Simulation summary

We ran r2SCAN on Ca2Ni3Zn2 (space group C2/m) and found that its calcium 3d density of states at the Fermi energy per eV per calcium atom is 0.29, its nickel 3d density of states at the Fermi energy per eV per nickel atom is 0.59 and its zinc 3d density of states at the Fermi energy per eV per zinc atom is 0.008.
When C14H10CuN2O11Sr (space group P-1) is calculated with r²SCAN+rVV10, the nitrogen 2p occupation number per atom is 3.4, the nitrogen 2p band centre (filled states only, valence band top at zero) is -4.89 eV, the hydrogen 1s occupation number per atom is 0.5 and the hydrogen 1s band centre (filled states only, valence band top at zero) is -6.50 eV.
We ran r²SCAN+rVV10 on C10H7F3N2O2S (space group P-1) and found that its Bader volume averaged over C sites is 9.6 Å^3, its Bader volume averaged over H sites is 6.0 Å^3, its Bader volume averaged over O sites is 18.2 Å^3, its Bader volume averaged over N sites is 13.0 Å^3, its Bader volume averaged over S sites is 5.4 Å^3 and its Bader volume averaged over F sites is 15.1 Å^3.
When ordered Ba3Sb1.5P0.5 (space group P21/c) is calculated with r²SCAN+rVV10, the average Bader charge of Ba is 1.28 e, the average Bader charge of Sb is -1.91 e and the average Bader charge of P is -1.94 e.
We ran r2SCAN on Ga4Pd3RhSr2 (space group P-4m2) and found that its Sr-site Vzz is -0.76 ×10²¹ V/m², its ηQ(Sr) is 0.94, its Sr NQCC (absolute value) is 5.59 MHz, its highest NQR transition frequency for Sr is 0.862 MHz, its Rh-site Vzz is 2.89 ×10²¹ V/m² and its ηQ(Rh) is 0.00.
When BaCe2ZnN4 (space group Cmcm) is calculated with r2SCAN, the average electron effective mass is 7.30 mₑ.
We ran r2SCAN on Fe2PtRh (space group Pmmm) and found that its density of states at the Fermi level is 0.54 per eV per atom.
We ran r2SCAN on CuInHfS4 (space group Imma) and found that its K/G is 2.37, its longitudinal speed of sound is 4.80 km s⁻¹, its vt is 2.50 km s⁻¹, its mean sound velocity vm is 2.79 km s⁻¹, its θD is 304 K and its minimal lattice thermal conductivity (k_min) is 0.73 W m-1 K-1.
When Au2SrYZn2 (space group P-3m1) is calculated with r2SCAN, the formation energy is -0.68 eV atom⁻¹.
When CuLaMg (space group P-62m) is calculated with r2SCAN, the formation energy is -0.16 eV atom⁻¹.
When CoRhSi2Sr (space group I-4m2) is calculated with r2SCAN, the atomic volume is 17.3 A^3/atom.
When Ho3CuSiSe7 (space group P63) is calculated with HSE06 (remark: 4f levels left out), the computed E_gap is 2.51 eV.
When ClDyO3Ti (space group C2/m) is calculated with r2SCAN, the average electron effective mass is 6.00 mₑ.
When C16H14N4O4 (space group P21/c) is calculated with r²SCAN+rVV10, the energy above the hull (EAH) is 240 meV/atom, the E_coh per atom is 5.11 eV atom⁻¹ and the ρ is 1.49 g/cm3.
When paramontroseite O2V is calculated with r²SCAN+U, the elastic constant C11 is 329 GPa, the elastic constant C12 is 159 GPa, the elastic constant C13 is 128 GPa, the elastic constant C22 is 352 GPa, the elastic constant C23 is 69.5 GPa and the elastic constant C33 is 135 GPa.
We ran r²SCAN+rVV10 on NaAlI4 (space group Pnma) and found that its Bader volume averaged over Na sites is 11.0 Å^3, its Bader volume averaged over Al sites is 6.7 Å^3 and its Bader volume averaged over I sites is 54.1 Å^3.
When CaAlSiN3 (space group P21) is calculated with r²SCAN shifted to the HSE06 gap, the refractive index at 589 nm for light polarized at 3° to a is 2.06, the refractive index along the b axis at 589 nm is 2.06 and the refractive index at 589 nm for light polarized nearly perpendicular to the ab plane is 2.09.
When Ba3Pt2Sb4 (space group C2/m) is calculated with r²SCAN+rVV10, the barium 5d density of states at the Fermi energy per eV per barium atom is 0.30, the platinum 5d density of states at the Fermi energy per eV per platinum atom is 0.27, the antimony 5s density of states at the Fermi energy per eV per antimony atom is 0.018 and the antimony 5p density of states at the Fermi energy per eV per antimony atom is 0.36.
We ran r2SCAN on AgGaSn (space group Imm2) and found that its Ga-site Vzz is 1.76 ×10²¹ V/m², its ηQ(Ga) is 0.11, its Ga NQCC (absolute value) is 7.30 MHz, its highest NQR transition frequency for Ga is 3.66 MHz, its Sn-site Vzz is 4.95 ×10²¹ V/m² and its ηQ(Sn) is 0.67.
When Bi3Pd12V (space group P4/mmm) is calculated with r2SCAN, the Bader volume averaged over V sites is 10.6 Å^3, the Bader volume averaged over Pd sites is 16.6 Å^3 and the Bader volume averaged over Bi sites is 18.7 Å^3.
When PaSe4Tm (space group C2/m) is calculated with r²SCAN+rVV10 shifted to the HSE06 gap (remark: 4f levels left out), the computed onset–gap separation (E_onset − E_gap) is 0.34 eV, the direct-transition absorption onset at α = 10 × 10⁴ cm⁻¹ is 2.80 eV, the direct absorption coefficient at 589 nm is 0.010 per μm and the theoretical maximum power conversion efficiency of a 0.5 μm thick solar cell from direct absorption is 14.6 %.
When GeRhS3 (space group P21/m) is calculated with r²SCAN+rVV10, the σ_abs/V for a small spherical nanoparticle in water at λ = 400–700 nm is 12 μm²/μm³ and the σ_abs/V for a small spherical nanoparticle in water at λ = 700–1350 nm is 3.0 μm²/μm³.
When SrCd2Sb2 (space group P-3m1) is calculated with r²SCAN+rVV10, the shear elastic modulus is 21.3 GPa, the Young's modulus is 55.0 GPa, the ν is 0.29, the ρ is 6.11 g/cm3, the bulk modulus under hydrostatic loading is 44.2 GPa and the AU is 0.53.
We ran r2SCAN on FrH4P (space group Cmcm) and found that its n-type DOS effective mass is 1.7 mₑ, its 300 K effective density of conduction-band states NC is 5.6e+19 per cm³, its energy separation to the next conduction band is 0.39 eV, its hole effective mass is 1.0 mₑ, its hole DOS effective mass is 2.6 mₑ and its effective DOS Nv (T = 300 K) is 1e+20 per cm³.
When CsFeSe3Zr (space group P21/m) is calculated with HSE06, the computed E_gap is 0.96 eV.
We ran r2SCAN on F6FrZn2 (space group P-31m) and found that its magnetic moment on the zinc atom is 0.16 μB and its magnetic moment on the fluorine atom is 0.12 μB.
We ran r2SCAN on Ni2Pd2Sb4Zr3 (space group Pm) and found that its atomic volume is 20.0 A^3/atom.
We ran r²SCAN+rVV10 on sanguite (Cl3CuK) and found that its bulk modulus B is 22 GPa.
We ran r2SCAN on V2WRu3 (space group P4/mmm) and found that its ρ × λ (worst axis) is 32.2 ×10⁻¹⁶ Ω m².
We ran r2SCAN on Cu2Pd4Pt3 (space group C2/m) and found that its bulk modulus B is 209 GPa.
When IrRhSc2 (space group P4/mmm) is calculated with r2SCAN, the Bader volume averaged over Sc sites is 9.7 Å^3, the Bader volume averaged over Rh sites is 22.5 Å^3 and the Bader volume averaged over Ir sites is 24.2 Å^3.
When Ba2GaS5Y (space group P-1) is calculated with r²SCAN+rVV10, the elastic constant C11 is 70.2 GPa, the elastic constant C12 is 29.4 GPa, the elastic constant C13 is 26.8 GPa, the elastic constant C22 is 88.4 GPa, the elastic constant C23 is 24.8 GPa and the elastic constant C33 is 70.5 GPa.